First-principles data

1. Ge(100)-(2×1), with one H on each dimer atom, after replacing 0.8 H per nm² by Cl, 1.28 nm² cell: r2SCAN+rVV10 (remark: this method missed its lab check on level shifts) E_VBM − E_vac for the upper half of the slab -5.22 eV, LUMO energy of the top half of the slab with respect to the vacuum level -3.83 eV
2. N1 Ti2 in P4₂/mnm, migration of the Ar interstitial, along the fastest direction [001], Ar pressure of 1 bar, assuming a dilute solution and no compound formation: r2SCAN + harmonic transition-state theory (remark: not checked against measurements; one saddle of the network is mostly a move of host atoms, with an assumed prefactor; in at least one functional the barrier is too small to resolve; rough, as the barrier is comparable to kT) log10 P (permeability in atoms/m/s, T = 100 °C) -94.9, log10 P (permeability in atoms/m/s, T = 400 °C) -46.0, log10 P (permeability in atoms/m/s, T = 800 °C) -23.3
3. wurtzite ZnO co-doped with Li (16.7% of cation sites) and Ga (16.7% of cation sites), cell and ions relaxed to zero stress, single Zn₃₂Li₈Ga₈O₄₈ SQS cell: GGA-PBEsol (remark: not checked against measurements) stiffened longitudinal acoustic velocity along c 6.02 km s⁻¹
4. cubic Y₂O₃ in Ia3̄, point defect Sb(Y), Y sublattice position coordinated by 6 O atoms, mean separation 2.28 Å, total spin magnetization 1 μB (charge state -1), 0 μB (charge state -2): r²SCAN (remark: one charge is never the lowest (negative U); this method missed its lab check) (-/2-) double acceptor level above the valence band 3.51 eV, (-/2-) double acceptor level below the conduction band 1.16 eV
5. the gas-phase protolysis RuCl4 + H2O2 → Ru(OOH)Cl3 + HCl: ωB97M-V//ωB97X-D3(BJ) (remark: this method missed its lab check on activation energies; a ground state's spin is unsure; spin-contaminated; part of the path wasn't followed, so the barrier may be higher) Δ‡H at 298 K (singlet PES, referenced to separated reactants) 18.8 kJ mol⁻¹
6. amorphous SiO₂ with 4.1 OH/nm², band of the Si-O stretch of O bonded to Hf and Si (mixed with the Hf-O stretch of O bonded to Hf and Si; motion of the slab's own bonds; one mode per cell) at the reacting site before the step O-H* + O-HfBr3* → (O)2HfBr2* + HBr (earlier: HfBr4 binds at O-H and loses Br as HBr), 1.5 nm² per periodic cell: rev-vdW-DF2 (remark: one small patch, and a learned potential made the glass) mean length of the bonds involved in the stretch 1.601 Å
7. near-interface V_O, SiO₂ on Si-strained Si₀.₇₅Ge₀.₂₅(110), 4.3 Å deep in the a-SiO₂ layer measured from interface 1, bonded to 2 Si: HSE (remark: one site in one model; one charge is only metastable; this method missed its lab check) ΔQ (+2/+1) 3.5 amu^½ Å
8. TaP in I41md, free-standing 1.14 nm thick (001) film, 8 atomic layers, unlike faces with the top one Ta-terminated, with 9 Cl atoms/nm² adsorbed in an ordered layer on the top face, 300 K, current along the less conductive in-plane <100> axis: PBEsol on rescaled r2SCAN geometries (remark: not checked against measurements) ballistic Landauer conductance per width 3.78 G₀/nm, Sharvin conductance per unit cross section GSh/A 0.259 ×10¹⁵ S/m², Sharvin conductance per unit area relative to the bulk value 5.08, (σ/τ)/(σ/τ)_bulk at equal constant τ 3.34